Computed values

Formula & Space group & Case & Method & Remark & Gallium-69 contact hyperfine constant [MHz] & Ga-69 dipolar hyperfine constant A$_{dip}$ (A∥ = A$_{iso}$ + 2A_dip) [MHz] \\
\hline
wurtzite GaN & - & Zn–As defect pair (Zn$_{\mathrm{Ga}}$–As$_{\mathrm{N}}$), charge 0, spin 1/2, about Cs symmetry, nucleus: Ga with 3 N at 1.92 to 1.93 Å and 1 As at 2.29 Å, 2.29 Å from the atom with the most spin & DD-PBE0 on HSE06 geometries & the isotropic part lacks core polarization & -40.1 & 3.42 \\
beta-Ga2O3 & C2/m & W on Ga's site, charge 0, spin 3/2, on the Ga site with 6 O at a mean 2.00 Å, about Cs symmetry, nucleus: Ga with 4 O at 1.83 to 1.87 Å, 3.43 Å from the atom with the most spin, mean of 2 alike & DD-PBE0 on HSE06 geometries & the isotropic part lacks core polarization & 14.8 & 0.66 \\